Computed values

With r²SCAN+U+rVV10, we obtain for CoSbO<sub>2</sub>Br (space group P2<sub>1</sub>/m) an electron density-of-states effective mass of 11 mₑ, a N<sub>c</sub> at 300 K of 9.2e+20 cm⁻³, an energy difference from the first conduction band to the next with the same spin of 0.00 eV, a hole effective mass of 1.1 mₑ, a density-of-states mass m<sub>d</sub>* for holes of 1.5 mₑ and an effective density of states in the valence band at 300 K of 4.7e+19 cm⁻³. With r²SCAN+rVV10, we obtain for Tl3Ca2US6 (space group C2/m) an average Tl Bader charge of 0.61 e, an average Ca Bader charge of 1.51 e, an average U Bader charge of 2.16 e and an average S Bader charge of -1.17 e. With r²SCAN + spin-orbit coupling, we obtain for thorium(IV) oxide (space group Fm-3m) a spin splitting ΔE<sub>VB</sub> of 0.00 meV, a valence-band spin-splitting coefficient α of 0.00 eV Å, a CB spin splitting of 0.00 meV and a k-linear conduction-band spin-splitting coefficient of 0.00 eV Å. Calculations on C<sub>3</sub>H<sub>6</sub>F<sub>3</sub>O<sub>3</sub>SSe<sub>2</sub> (space group P-1) with r²SCAN+rVV10 yield an electron effective mass at 5° from the b axis of 0.37 mₑ and an electron eff. mass (11° off the (100) normal) of 1.7 mₑ. Calculations on EuFe<sub>2</sub>P<sub>2</sub> (space group I4/mmm) with r2SCAN meta-GGA yield an elastic modulus c<sub>11</sub> of 169 GPa, an elastic modulus c<sub>12</sub> of 33.7 GPa, an elastic modulus c<sub>13</sub> of 43.9 GPa, an elastic modulus c<sub>33</sub> of 75.0 GPa, an elastic modulus c<sub>44</sub> of 45.8 GPa and an elastic modulus c<sub>66</sub> of 70.4 GPa. With r2SCAN meta-GGA, we obtain for Cs<sub>3</sub>Ca<sub>2</sub>H<sub>7</sub> (space group I4/mmm) a bulk modulus B of 19 GPa. Calculations on Nb<sub>5</sub>Pt (space group Cmmm) with r2SCAN meta-GGA yield a width of the hyperbolic region of 0.00 eV and a mean interband ε″ (800–2500 nm) of 74. With r2SCAN meta-GGA, we obtain for La2V2N5 (space group C2/m) a 450 nm reflectance of 36 %, a 550 nm reflectance of 31 %, a 633 nm reflectance of 28 % and a 650 nm reflectance of 27 %.